Computed values

NbO-type WN, (110) face, 6.7 Å film by r2SCAN meta-GGA -> surface energy 3.63 J/m2
Sc3RhNi2 [P4/mmm, #123], (110) face, 6.6 Å film by DFT-LDA (remark: doubtful: it includes the strain energy of another functional's geometry) -> surface energy 1.84 J/m2
Cd3Zn2SSe4 [R3m, #160], (11-20) face, 8.3 Å film by r²SCAN+D4 -> surface energy 0.45 J/m2
CrMnAl2 [P4mm], (110) surface, 4.1 Å film by HSE06 hybrid DFT (remark: doubtful: it includes the strain energy of another functional's geometry) -> surface energy 0.50 J/m2
Ni2AuAgSn4 [C2/m, #12], (010) face, 4.1 Å film by PET-OMat-S (machine-learned potential) -> surface energy 0.69 J/m2
Ag4SiSe4 [Cm, #8], (010) face, 8.8 Å film by HISS (remark: doubtful: it includes the strain energy of another functional's geometry) -> surface energy 0.21 J/m2
LaNiSi2 [R-3m, #166], (11-20) face, 7.8 Å film by HSE06 hybrid DFT (remark: doubtful: it includes the strain energy of another functional's geometry) -> surface energy 1.23 J/m2
Rb3NiO2 [P42/mnm, #136], (100) face, 6.2 Å film by HSE06 hybrid DFT (remark: doubtful: it includes the strain energy of another functional's geometry) -> surface energy 0.44 J/m2
YRhAu2 [I-4m2, #119], (100) face, 12.5 Å film by HSE06 hybrid DFT (remark: doubtful: it includes the strain energy of another functional's geometry) -> surface energy 1.33 J/m2
MgGa2GeN4 [I-42m, #121], (100) face, 11.4 Å film by mBEEF (remark: doubtful: it includes the strain energy of another functional's geometry) -> surface energy 3.24 J/m2
RuSbAs [P21/c, #14], (010) face, 16.1 Å film by TM (remark: doubtful: it includes the strain energy of another functional's geometry) -> surface energy 1.53 J/m2
baryte (BaSO4), (100) face, 8.8 Å film by MACE-MPA-0 (machine-learned potential) -> surface energy 0.55 J/m2
Sr2Mg6Zn3 [P-62m, #189], (10-10) face, 7.4 Å film by HSE12s (remark: doubtful: it includes the strain energy of another functional's geometry) -> surface energy 0.68 J/m2
CrPd8 [I4/mmm, #139], (100) face, 12.3 Å film by r2SCAN meta-GGA (remark: not the ground state) -> surface energy 1.84 J/m2
Sr2Cu [Pnma, #62], (010) face, 8.6 Å film by DFT (PBEsol) -> surface energy 0.58 J/m2
Ca3Pd4Sn2 [C2/m, #12], (010) face, 4.5 Å film by r²SCAN+SOC (remark: doubtful: it includes the strain energy of another functional's geometry) -> surface energy 0.95 J/m2
AgCuAu2Sn2 [Cmme, #67], (110) face, 10.6 Å film by DFT (PBEsol) -> surface energy 0.74 J/m2
Ru [R-3m], (11-20) surface, 4.0 Å film by r2SCAN meta-GGA -> surface energy 3.28 J/m2
AuBiTe [P213, #198], (001) face, 13.8 Å film by HSE06 hybrid DFT (remark: doubtful: it includes the strain energy of another functional's geometry) -> surface energy 0.24 J/m2
W [Pm-3n, #223], (110) face, 15.1 Å film by HSE03 (remark: doubtful: it includes the strain energy of another functional's geometry) -> surface energy 4.02 J/m2; vs experiment: W (Im-3m): mean surface energy = 2.9 J/m² (crystal-vapor)
SrBi2O6 [P-31m], (11-20) surface, 5.6 Å film by DFT (PBEsol) -> surface energy 0.93 J/m2
HfAuN [R-3m, #166], (11-20) face, 10.5 Å film by r2SCAN meta-GGA -> surface energy 1.50 J/m2
GaAl3N3As [P3m1, #156], (11-20) face, 6.5 Å film by DFT (PBEsol) -> surface energy 0.81 J/m2
Pd2Al [I4/mmm], (100) surface, 13.2 Å film by HSE06 hybrid DFT (remark: doubtful: it includes the strain energy of another functional's geometry) -> surface energy 1.96 J/m2
Zr5AlPb2 [I4/mcm, #140], (101) face, 12.3 Å film by BEEF-vdW (remark: doubtful: it includes the strain energy of another functional's geometry) -> surface energy 1.57 J/m2
Mg6AuBi2 [P-62m], (10-10) surface, 19.8 Å film by r²SCAN+SOC (remark: doubtful: it includes the strain energy of another functional's geometry) -> surface energy 0.47 J/m2
TaRh [Pmma], (001) surface, 14.3 Å film by MACE-MPA-0 (machine-learned potential) -> surface energy 2.18 J/m2
Sc4RuZn [P4/mmm], (110) surface, 9.1 Å film by SevenNet-0 (machine-learned potential) -> surface energy 0.94 J/m2
CaPt2GaSn [P4/nmm, #129], (100) face, 8.5 Å film by r²SCAN+SOC (remark: doubtful: it includes the strain energy of another functional's geometry) -> surface energy 0.95 J/m2
monoclinic ScOF [P21/c], (010) surface, 7.7 Å film by DFT-LDA (remark: doubtful: it includes the strain energy of another functional's geometry) -> surface energy 2.23 J/m2
NiSnSb2 [P3m1], (11-20) surface, 8.2 Å film by r2SCAN meta-GGA (remark: doubtful: it includes the strain energy of another functional's geometry) -> surface energy 0.15 J/m2
Ga2SnBi2 [I4/mmm], (101) surface, 3.7 Å film by HISS (remark: doubtful: it includes the strain energy of another functional's geometry) -> surface energy 0.46 J/m2